Calculations on rhombohedral Sc4O3N in R-3m, no. 166 with DFT-r2SCAN yield a density of 4.53 g/cm³, an energy above competing phases of 48 meV/atom, a cohesive energy of 6.62 eV/atom and a states at Fermi level of 0.33 per eV per atom.
With Boltzmann equation in PET-OMat, on a structure that the potential relaxed and DFT didn't, we obtain for rhombohedral HgNi3O2(TeO3)2 in R-3m, no. 166 (temperature: 300) a mean width of the phonons, as a share of their frequency, at 300 K by the Boltzmann equation in a learned potential of 2.30 %, a share of the lattice thermal conductivity that is tunnelling between modes at 300 K by the Boltzmann equation in a learned potential of 6.00 %, a share of the heat-carrying phonons' scattering that is by four-phonon collisions at 300 K by the Boltzmann equation in a learned potential of 5.0 % and a free path beyond which half of the heat is carried at 300 K by the Boltzmann equation in a learned potential of 40.8 nm.
Calculations on orthorhombic Cs8RbAuO in Cmcm, no. 63 with DFT-r2SCAN yield a density of 2.59 g/cm³, a cohesive energy of 1.49 eV/atom and a states at Fermi level of 0.595 per eV per atom.
Calculations on B2 IrAl in Pm-3m, no. 221 with G₀W₀@r2SCAN yield a lifetime of electrons at 2 eV by G0W0 of 6.2 fs, an inelastic mean free path of electrons at 2 eV by G0W0 of 6.7 nm, an inelastic mean free path of electrons at 5 eV by G0W0 of 3.9 nm, a lifetime of holes at 2 eV by G0W0 of 16.4 fs and an inelastic mean free path of holes at 2 eV by G0W0 of 12.1 nm.
With DFT-PBEsol, we obtain for YThH4 in I41/amd a formation energy of -0.67 eV per atom.
Calculations on Hg3S2O7 in C2/c with rev-vdW-DF2 yield a density of 6.36 g/cm³ and an energy above competing phases of 24 meV/atom.
Calculations on LiDy2Rh in Fm-3m with DFT-r2SCAN yield a resistivity at 300 K of 17.8 μΩ cm.
Calculations on orthorhombic Ba2SiSb2As2 in Fdd2, no. 43 (temperature: 300, bands: hse06, carriers: electrons, doping: 19) with phonons at Γ and the response to a field (r2SCAN) yield a static permittivity, as AMSET was given it of 20.8 and a polar phonon's effective energy of 12 meV.